Calculated properties

We ran PET-OMat-S (machine-learned potential) on trigonal In₆PAs₃Sb₂ (P3m1, trigonal) and found that its formation energy from the elements is -0.01 eV per atom. We ran DFT (PBE) on a (111) thin film of ruthenium (~11 Å thick, outermost Ru replaced by Co) and found that its net magnetization is 0.71 μB/atom. We ran DFT (PBE) on the (100) surface of CoAuSi2 (Pmn21) (3.5 Å film) and found that its E_vac − EF is 4.74 eV. When a neutral N vacancy (site 2 of 4) in orthorhombic ordered Ge₁.₅Si₁.₅N₄ (Imm2, orthorhombic) (28-atom host supercell, chemical potentials taken from the elemental phases) is calculated with DFT (LDA), the ΔEf is 3.60 eV. We ran DFT (LDA) on diamond cubic silicon (110) (Fd3̄m, cubic) (13.6-Å-thick slab passivated with hydrogen) and found that its conduction band minimum below the vacuum level is 3.76 eV. We ran PET-OMat-S (machine-learned potential) on a neutral Nb vacancy (site 1 of 2) in NbSiC2 (P3m1) (32-atom cell, from the pure elements) and found that its ΔEf is 3.08 eV. We ran DFT (PBE) on a neutral S vacancy (site 1 of 2) in monoclinic ordered PbS₀.₅Se₀.₅ (P2/m, monoclinic) (24-site supercell) and found that its computed energy of the lowest unoccupied state relative to the highest occupied state is 0.000 eV. We ran DFT (PBE) on orthorhombic W₂MoSi₆ (C222, orthorhombic) (remark: doubtful: it includes the strain energy of another functional's geometry) and found that its formation energy from the elements is -0.29 eV per atom.